SrNi2FeP3O12 (space group Imma, no. 74) by r2SCAN+U → mean Bader basin volume (Sr) 17.9 Å³, mean Bader basin volume (Ni) 8.9 Å³, mean Bader basin volume (Fe) 7.5 Å³, mean Bader basin volume (P) 2.8 Å³, mean Bader basin volume (O) 14.1 Å³
InBa2AsSe5 (space group Cmc21, no. 36) by r2SCAN+rVV10 → mean electron effective mass 0.63 electron masses
Au3Ca7 (space group Pbca, no. 61) by r²SCAN → states at Fermi level with spin-orbit coupling 0.66 per eV per atom
Ti2I3Br (space group Pmn21) by HSE06 → computed least direct gap 2.67 eV, computed band gap with spin-orbit coupling 2.47 eV
Bi2Pd4Sr (space group P42/mnm, no. 136) by r²SCAN → resistivity times mean free path along worst axis 32.2 ×10⁻¹⁶ Ω m²
Al8Zn (space group I4/mmm, no. 139) by r²SCAN → wavelength (dip in reflectance) 700 nm, reflectance (dip in reflectance) 76 %
Sn2Cu2Sc (space group I4/mmm, no. 139) by r²SCAN → field gradient Vzz (Sc) 1.73 ×10²¹ V/m², field gradient's asymmetry (Sc) 0.00, quadrupole coupling size (Sc) 9.20 MHz, highest NQR line (Sc) 1.97 MHz, field gradient Vzz (Cu) 0.24 ×10²¹ V/m², field gradient's asymmetry (Cu) 0.00
GaIr2BaSi (space group P4/nmm, no. 129) by r²SCAN → electrons per atom (filled shells, Ga 4p) 2.0, band centre from the Fermi level (filled shells, Ga 4p) -3.97 eV, electrons per atom (filled shells, Si 3p) 2.9, band centre from the Fermi level (filled shells, Si 3p) -4.07 eV